Calculated properties

Al2 In1 N4 Y1 (space group P-42m), neutral missing Y atom (v_Y), 32 atoms per supercell / HSE06 (remark: doubtful) / calculated maximum bandgap in the neighbourhood of the Fermi energy 0.715 eV
Al1 In1 O3 (space group R3c), (11-20) surface, film 7.8 angstroms in thickness / PET-MAD-S 1.6 (machine-learned potential) / E_surf 1.50 J/m²